DFT results

| crystal | symmetry | system | method | remark | result |
|---|---|---|---|---|---|
| fluorine substituted for oxygen at the 180° domain wall on the (11-20) plane of LiNbO3 (space group R3c) | - | Y-type wall, q = +1, defect at (0.25, 0.625, 0.875) in the rhombohedral cell of the paraelectric parent, 82 Å² of wall per defect | r²SCAN+rVV10 | - | shortest bond of F (at its best place at the wall) 1.95 Å; Bader charge of F (at its best place at the wall) -0.82 e; shortest bond of F (in its preferred domain) 2.02 Å; Bader charge of F (in its preferred domain) -0.82 e |
| Ag_i in amorphous As2Se3 | - | charge state q = 0, lowest-energy site per supercell, averaged over supercells | r²SCAN+rVV10 on r²SCAN geometries | not checked against measurements; a learned potential made the glass; charge or spin leaves the guest in some cells; the guest binds to a flaw of the glass in some cells | solution energy (against bulk Ag) 0.26 eV; solution energy (against a free Ag atom) -2.91 eV |
| hydroxylated α-cristobalite SiO2(101) with 4.9 single silanols per nm² | - | reaction O-WCl4* + GeH4 → O-WHCl3* + GeH3Cl (ligand swap with a co-reactant; following O-H* + WCl5 → O-WCl4* + HCl; the grafted W is bonded to one O and one OH of the surface), 1.63 nm² simulation cell | transition-state theory on HSE06-D3(BJ)//r²SCAN+rVV10 with a ωB97M-V cluster correction | not checked against measurements | log10 of the rate of crossing the barrier in s⁻¹ (from the gas at 1 Torr, per free site, 100 °C) -5.8; log10 of the rate of crossing the barrier in s⁻¹ (from the gas at 1 Torr, per free site, 200 °C) -3.9; log10 of the rate of crossing the barrier in s⁻¹ (from the gas at 1 Torr, per free site, 300 °C) -2.7; log10 of the rate of crossing the barrier in s⁻¹ (from the gas at 1 Torr, per free site, 400 °C) -1.8; log10 of the rate constant of crossing the barrier in s⁻¹ (from the adsorbed state, 100 °C) 0.3; log10 of the rate constant of crossing the barrier in s⁻¹ (from the adsorbed state, 200 °C) 2.9 |
| vacancy-compensated Cr-doped Pca2₁ ZrO2, Cr on 12.5% of cation sites and vacancies on 3.12% of O sites | - | zero external stress, one special quasi-random Zr28Cr4O62 cell, domain-wall-free switching with interchange of the spacer and polar layers | r²SCAN+rVV10 | - | volume per cation site (at the transition state) 33.30 Å³; theoretical band gap (at the transition state) 1.69 eV |
| cubic TaC | Fm-3m | vacancy-mediated Mo diffusion, replacing tantalum, with a tantalum-site vacancy as its partner | RPBE on r²SCAN geometries | not checked against measurements | solute-vacancy binding energy (positive if they attract) 0.12 eV |
| bare (110) face of molybdenum | - | inhibitor layer of N,N-dimethylaniline (bound by PhNMe2 → C8H10N* + ½ H2), 1.54 nm² periodic slab model | optB88-vdW//r²SCAN+rVV10 | r2SCAN+rVV10 missed its lab check on layers' densities and losses | reaction energy per added molecule (from 0 to 0.7 per nm²) -2.99 eV; reaction energy per added molecule (from 0.7 to 1.3 per nm²) -2.65 eV; reaction energy per added molecule (from 1.3 to 2 per nm²) -2.08 eV |
| fragmentation of surface-bound SiF2CH3 into surface-bound CH3 and SiF2 on the silicon-terminated (10-11) face of MoSi2 in its hexagonal form | - | - | RPBE//rev-vdW-DF2 | - | activation barrier from the adsorbed reactant 0.79 eV |
| CF2 adsorbed on Si(100)-(2×1), with one H on each dimer atom | - | coverage 0.85 per nm², reacted: CHF2 (with H from the surface, on Si) | r²SCAN+rVV10 | not checked against measurements; other products may be lower | reactive adsorption energy from the gas (negative if exothermic) -2.75 eV |
| polar orthorhombic (Pca21) ZrO2 with uncompensated vacancies on 6.25% of the O sites | - | stress-free, Zr32O60 cell | GGA-PBEsol | not checked against measurements | lattice constant a 5.253 Å; lattice constant b 5.054 Å; lattice constant c 5.025 Å |
| antipolar orthorhombic (Pbca) HfO2 with Al on 12.5% of the cation sites and compensating vacancies on 3.12% of the O sites, with the dopants clustered on neighbouring sites | - | stress-free, Hf28Al4O62 cell | GGA-PBEsol | not checked against measurements | energy relative to the polar Pca21 phase -12.5 meV per formula unit |
| hydroxylated anatase TiO2(001), with 4.7 terminal OH per nm² | - | reaction O-H* + (O)2TiCl2* → (O)3TiCl* + HCl (later ligand exchange; following O-H* + TiCl4 → O-TiCl3* + HCl and then O-H* + O-TiCl3* → (O)2TiCl2* + HCl; the grafted Ti is bonded to two O of the surface), 1.28 nm² cell | r²SCAN+rVV10 | may be largely strain | length of the new Ti-O bond in the product 1.90 Å |
| orthorhombic TaPd2 | Immm | r2SCAN-relaxed structure, a < b < c | GGA-PBEsol | - | mean Fermi velocity 5.72 ×10⁵ m/s |
| gaseous ZrH2Cl2⁺ | - | doublet, rearranged, cation of: dichlorodihydridozirconium | ωB97X-D3(BJ) | - | Hirshfeld charge on the Zr atom 0.94 e; least positive Hirshfeld charge on one H atom 0.09 e; most positive Hirshfeld charge on one H atom 0.10 e; Hirshfeld charge on each Cl atom -0.06 e; Hirshfeld spin population on the Zr atom 0.89; Hirshfeld spin population on each H atom 0.04 |
| amorphous In-Ga-Zn oxide (In:Ga:Zn = 1:2:1) | - | O atom (of a hydroxyl; neighbours Ga at 1.95 Å (which has 3 O), In at 2.14 Å (6 O); H at 1.008 Å; 1.01 Å from the defect) at interstitial H (charge -1; as a hydroxyl; nearest metals Ga at 2.4 Å, In at 2.5 Å, Ga at 2.8 Å, Ga at 2.9 Å and In at 3.0 Å) | LAK ΔSCF on r²SCAN geometries | a learned potential made the glass; it may ionize in a larger cell; metals trap two of the electrons, and in HSE06 such forms are almost never as stable as charge +1; includes a lasting rearrangement of the glass; without the cell's charged background, about 0.2 eV higher per unit of positive charge | core-level O 1s binding-energy shift (relative to its element's mean in the defect-free film) 0.78 eV |
| OH on W(110) with one threefold-hollow O per two surface W atoms in a (2×1) arrangement | - | molecular adsorbate, areal density 0.88 nm⁻² | RPBE | not checked against measurements | adsorption energy (negative if bound) -3.58 eV |
| adsorbed nickel cluster of 5 atoms on single-layer WS2 | - | most favorable stacked or standing-up configuration | r²SCAN+rVV10 | - | shortest Ni-Ni distance within the cluster 2.33 Å; shortest distance to a surface S atom 2.06 Å; net Bader charge on the cluster 1.18 e; net Hirshfeld spin moment on the cluster 0.4 μB; adhesion energy against the free cluster frozen in this shape (positive if bound) 7.72 eV |
| vacancy-compensated Ga-doped Pca2₁ Hf0.5Zr0.5O2, Ga on 6.25% of cation sites and vacancies on 1.56% of O sites | - | (111) film, -1% biaxial strain, Hf15Zr15Ga2O63 SQS cell, homogeneous polarization switching via the tetragonal phase | r²SCAN+rVV10 | the tetragonal structure is distorted | mean travel of the anions relative to the cations 0.485 Å; effective charge of an anion over its travel -1.96 e |
| vapor-phase elimination of atomic Br from SbHBr to give SbH | - | - | ωB97M-V//ωB97X-D3(BJ) | not checked against measurements | bond dissociation energy at 0 K 2.57 eV |
| beta-Si3N4 (0001) with 6.0 OH and 6.0 NH groups per nm² | - | reaction [C4H12NSi]* + Ru(tmm)(CO)3 → [C4H12NSi]Ru(tmm)(CO)2* + CO (Ru(tmm)(CO)3 = tricarbonyl(trimethylenemethane)ruthenium) at a full inhibitor layer of bis(dimethylamino)dimethylsilane (bound by SiMe2(NMe2)2 + H* → SiC4H12N* + C2H7N; 2.0 per nm²), 1.50 nm² periodic slab model | r²SCAN+rVV10 | an unconfirmed saddle; the slab has a lower form | reacting Ru-N distance at the transition state 2.95 Å; reacting Ru-C distance at the transition state 2.70 Å |
| WSe2/MoSe2/WSe2 van der Waals heterostructure with the bottom-to-top stacking sequence AbA/BcB/CaC | - | stacking listed bottom to top, anions in uppercase, layers strained to a common in-plane lattice constant | r²SCAN+rVV10 | not checked against measurements | electron transfer upward from layer 1 to layer 2 2.42 ×10¹² cm⁻²; electron transfer upward from layer 2 to layer 3 0.46 ×10¹² cm⁻² |
| gaseous Nb(NMe2)2 | - | name: bis(dimethylamido)niobium | ωB97X-D3(BJ) | - | Nb-N distance (center to ligand) 1.971 Å; N-Nb-N angle 138 degrees |
| gas-phase dissociative ionization e⁻ + CHCl=CHCl → CHClCH + Cl⁺ + 2 e⁻ | - | parent molecule: (Z)-1,2-dichloroethylene | CCSD(T)//ωB97X-D3(BJ) | - | thermochemical threshold energy at 0 K 16.88 eV |
| cubic GaAs | - | P_{Ga}, charge state +1, 1 unpaired electron, free-carrier scattering neglected, defect concentration 1 × 10²⁰ cm⁻³ | r²SCAN + T-matrix and Boltzmann transport | this method missed its lab check on dopants that give free carriers; the defect's scattering is probably a little low; leaves out scattering by the defect's spin or reorientation | mean phonon-defect scattering rate (0.5 THz) 0.52 ns⁻¹; mean phonon-defect scattering rate (1 THz) 18 ns⁻¹; mean phonon-defect scattering rate (1.5 THz) 180 ns⁻¹; mean phonon-defect scattering rate (2 THz) 91 ns⁻¹; mean phonon-defect scattering rate (3 THz) 47 ns⁻¹; mean phonon-defect scattering rate (4 THz) 33 ns⁻¹ |
| free-standing defect-free H-phase MoS2 monolayer with one Al adatom, at 4% biaxial tensile strain | - | - | r²SCAN+rVV10 | this method missed its lab check | binding energy (at its deepest site, against the free atom, positive if bound) 2.19 eV; energy relative to the free atom (at the transition state for passing through) -0.17 eV; energy relative to bulk Al (at its deepest site) 1.55 eV; energy relative to bulk Al (at the transition state for passing through) 3.56 eV |
| one Cl atom replacing one O atom in amorphous In-Ga oxide (In:Ga atomic ratio 3:1) | - | charge +1, as a chloride ion, with Cl bonded to Ga at 2.23 Å, In at 2.46 Å, Ga at 2.56 Å | r²SCAN | a learned potential made the glass | highest harmonic wavenumber of the defect's atoms, with the host held 352 cm-1; Bader charge of that Cl -0.62 e |
| Se vacancy filled by OH in a freestanding 2H-WSe2 monolayer | - | - | r²SCAN+rVV10 | not checked against measurements | formation energy when neutral (from O2 gas, H2 gas and solid Se) -0.31 eV |
| thermal ALD of Ru on Ru(0001) from Ru(cymene)(tmm), then N2H4 | - | doses: 10 Pa for 2 s then 100 Pa for 10 s, with 5 s purges, cymene: p-cymene, tmm: trimethylenemethane | a mean-field microkinetic model on rev-vdW-DF2 (worse than guessing on published processes) | this model missed its lab check; the model has no sink for the precursor's carbon, so any that stays limits growth; self-limited growth | net Ru growth per cycle (400 °C) 1.3 atoms/nm² |
| O_i near the a-Al2O3/a-InGaZn4O7 interface | - | 1.4 Å from interface 2 in the amorphous Al2O3 layer, with 2 Al and 1 In nearest neighbors at charge +1 versus 2 Al and 1 In at charge -2 | r²SCAN | one site in one model; a metastable level in HSE06; the glass itself may hold the carrier; the defect moves or rebonds away from this site; its depth differs with its charge; the same calculation in HSE06 missed its lab check | transition level above valence band of amorphous InGaZn4O7 (0/-1) 0.73 eV; transition level above valence band of amorphous InGaZn4O7 (-1/-2) 0.37 eV |
| slab model of the orthorhombic Pca21 Hf0.5Zr0.5O2 (011) surface (free-standing, 8 cation layers) | - | P ∥ c, alternating Hf/Zr planes, 1 H2O(ads) per face and 1 H⁺ moved (P+ face → P− face) per 37 Å² | r²SCAN on r²SCAN+rVV10 geometries | not checked against measurements; sensitive to the arrangement of H | vacuum level at the polarization's positive face minus that at its negative face 0.26 eV |
| the reaction 3 Rh(C2H4)2Cp(g) + 8 SiH3Cl(g) → Rh3Si4(s) + 3 CpH(g) + 4 SiCl2(g) + 6 C2H4(g) + 21/2 H2(g) | - | - | ωB97M(2) with measured sublimation enthalpies and rev-vdW-DF2's formation energy of the solid | the same calculation in ωB97M-V missed its lab check | reaction enthalpy at 298 K 1.59 eV |
| m-phase HfO2(001) on an amorphous SiO2 layer | - | O atom (bonded to 1 Si at 1.63 Å and 1 Hf at 1.97 Å with an angle of 137°; bonded to the added Hf; 2.4 Å into the amorphous SiO2 from the interface) at interstitial Hf (charge +2; 1.0 Å into the amorphous SiO2 from the interface) in a stack | HSE06 ΔSCF | atoms' shifts narrowly missed their lab check; one small model of the interface; includes a wider rearrangement of the stack; atoms move off their sites | core-level O 1s binding-energy shift (relative to the same atom without the defect) -0.56 eV |
| GeS2 in non-crystalline form | - | reaction S-S + HF → S-F + H-S of one molecule with one S-S bond, at one 2.05 Å bond picked as typical, with the attacked S bonded to 1 S and 1 Ge, and the leaving S to 2 S at an angle of 107° to the bond, at the transition state | r²SCAN+rVV10 | a learned potential made the glass; other bonds change too; the highest of 2 saddles; a higher saddle may lie on the way | Bader charge of the attacked S 0.28 e; Bader charge of the leaving S -0.24 e; Bader charge of the molecule's F -0.63 e; Bader charge of the transferred H 0.19 e |